LiAl4B3 (space group P-3m1) was studied in DFT (r2SCAN), where its D_calc equals 2.51 g/cm³, its energy of cohesion equals 4.35 eV/atom and its total DOS at the Fermi energy equals 0.266 per eV per atom.